{"formula": "Pt₅Rh₃ intermetallic", "sg": "I4/mmm", "case": "biaxially strained by +1% in the (001) plane", "xc": "DFT-PBEsol", "(001) out-of-plane strain [%]": -1.163}
{"formula": "CoNiAl₂ intermetallic", "sg": "P4/mmm", "case": "biaxially strained by +3% in the (001) plane", "xc": "DFT-PBEsol", "(001) out-of-plane strain [%]": -3.761}
{"formula": "TiTaRu₂ intermetallic", "sg": "P4/mmm", "case": "biaxially strained by +0.5% in the (001) plane", "xc": "DFT-r2SCAN", "(001) out-of-plane strain [%]": -0.762}
{"formula": "ruthenium cobalt silicide (RuCoSi₂)", "sg": "P4/mmm", "case": "biaxially strained by -1.5% in the (001) plane", "xc": "DFT-PBEsol", "(001) out-of-plane strain [%]": 1.177}
{"formula": "hafnium tantalum niobium nitride (HfTa₂Nb₂N₅)", "sg": "I4mm", "case": "biaxially strained by -0.75% in the (001) plane", "xc": "DFT-PBEsol", "(001) out-of-plane strain [%]": 0.355}
{"formula": "Pt₃Cu₂Hg₃ intermetallic", "sg": "P4mm", "case": "biaxially strained by +0.5% in the (001) plane", "xc": "DFT-PBEsol", "(001) out-of-plane strain [%]": -0.768}
{"formula": "hafnium zirconium titanium oxide (Hf₂ZrTiO₈)", "sg": "I-42m", "case": "biaxially strained by +1% in the (001) plane", "xc": "DFT-PBE", "(001) out-of-plane strain [%]": -0.595}
{"formula": "Ti₂HfCN₂", "sg": "I4mm", "case": "biaxially strained by -2.4% in the (001) plane", "xc": "DFT-PBEsol", "(001) out-of-plane strain [%]": 1.120}
{"formula": "Hf₂GeSiO₈", "sg": "I-4", "case": "biaxially strained by +1.6% in the (001) plane", "xc": "DFT-PBEsol", "(001) out-of-plane strain [%]": -1.296}
{"formula": "ordered In₀.₄Ga₀.₆Sb", "sg": "I-4m2", "case": "biaxially strained by +1.6% in the (001) plane", "xc": "DFT-PBEsol", "(001) out-of-plane strain [%]": -1.607}
{"formula": "potassium sodium manganese fluoride (K₂NaMnF₆)", "sg": "I4/mmm", "case": "biaxially strained by -1.2% in the (001) plane", "xc": "DFT-PBE", "(001) out-of-plane strain [%]": 0.740}
{"formula": "MgZnO2", "sg": "P4/mmm", "case": "+0.75% biaxial strain in the (001) plane", "xc": "DFT-PBEsol", "(001) out-of-plane strain [%]": -0.638}
{"formula": "TaWRu₃Co₃ intermetallic", "sg": "P4mm", "case": "biaxially strained by +1.5% in the (001) plane", "xc": "DFT-r2SCAN", "(001) out-of-plane strain [%]": -1.648}
{"formula": "rubidium manganese antimonide (RbMnSb)", "sg": "P4/nmm", "case": "biaxially strained by +3% in the (001) plane", "xc": "DFT-PBEsol", "(001) out-of-plane strain [%]": -3.081}
{"formula": "calcium lanthanum sulfide (CaLa₂S₄)", "sg": "I-42d", "case": "biaxially strained by -2% in the (001) plane", "xc": "DFT-PBEsol", "(001) out-of-plane strain [%]": 1.390}
{"formula": "cadmium zinc telluride (Cd₂ZnTe₃)", "sg": "I-4m2", "case": "biaxially strained by -3% in the (001) plane", "xc": "DFT-PBE", "(001) out-of-plane strain [%]": 3.548}
{"formula": "calcium lead zirconium oxide (CaPb₂Zr₃O₉)", "sg": "P4mm", "case": "biaxially strained by -0.5% in the (001) plane", "xc": "DFT-PBEsol", "(001) out-of-plane strain [%]": 0.620}
{"formula": "strontium nickel arsenide (SrNi₂As₂)", "sg": "I4/mmm", "case": "biaxially strained by +2.4% in the (001) plane", "xc": "DFT-PBE", "(001) out-of-plane strain [%]": -4.065}
{"formula": "MnFe₂Pd₂Ni₇ intermetallic", "sg": "P4mm", "case": "biaxially strained by +1% in the (001) plane", "xc": "DFT-PBEsol", "(001) out-of-plane strain [%]": -1.207}
{"formula": "lithium strontium niobium oxide (Li₂SrNb₂O₇)", "sg": "I4/mmm", "case": "biaxially strained by -1.5% in the (001) plane", "xc": "DFT-PBEsol", "(001) out-of-plane strain [%]": 2.164}
{"formula": "MoSiC₂", "sg": "P-4m2", "case": "biaxially strained by +3% in the (001) plane", "xc": "DFT-PBEsol", "(001) out-of-plane strain [%]": -2.940}
{"formula": "scandium cobalt indium nitride (ScCo₆InN₂)", "sg": "P4/mmm", "case": "biaxially strained by -1% in the (001) plane", "xc": "DFT-PBEsol", "(001) out-of-plane strain [%]": 0.775}
{"formula": "Ni₂AuSn intermetallic", "sg": "P4/mmm", "case": "biaxially strained by +3.6% in the (001) plane", "xc": "DFT-PBE", "(001) out-of-plane strain [%]": -5.668}
{"formula": "zinc lanthanum mercury selenide (ZnLa₄HgSe₈)", "sg": "I-4", "case": "biaxially strained by +2% in the (001) plane", "xc": "DFT-PBE", "(001) out-of-plane strain [%]": -1.966}
{"formula": "CuO", "sg": "P42/mmc", "case": "+1.5% biaxial strain in the (001) plane", "xc": "DFT-PBE", "remark": "doubtful", "(001) out-of-plane strain [%]": -0.958}
{"formula": "tetragonal Ru₂Ge₃", "case": "biaxially strained by -0.75% in the (001) plane", "xc": "DFT-r2SCAN", "(001) out-of-plane strain [%]": 0.667}
{"formula": "iron cobalt telluride (Fe₃CoTe₄)", "sg": "P-4m2", "case": "biaxially strained by +3% in the (001) plane", "xc": "rev-vdW-DF2", "(001) out-of-plane strain [%]": -2.382}
{"formula": "zirconium niobium oxide (ZrNbO₄)", "sg": "P-4m2", "case": "biaxially strained by -0.75% in the (001) plane", "xc": "DFT-r2SCAN", "(001) out-of-plane strain [%]": 0.401}
{"formula": "Mg₂SnSiN₄", "sg": "I-4", "case": "biaxially strained by +3% in the (001) plane", "xc": "DFT-PBEsol", "(001) out-of-plane strain [%]": -4.510}
{"formula": "FePtNi₆ intermetallic", "sg": "P4/mmm", "case": "biaxially strained by +3% in the (001) plane", "xc": "DFT-PBEsol", "(001) out-of-plane strain [%]": -3.736}
{"formula": "rutile titania", "case": "biaxially strained by +1.5% in the (001) plane", "xc": "DFT-PBE", "(001) out-of-plane strain [%]": -0.866}
{"formula": "TaNbCN", "sg": "P4/mmm", "case": "biaxially strained by -2.4% in the (001) plane", "xc": "DFT-r2SCAN", "(001) out-of-plane strain [%]": 1.015}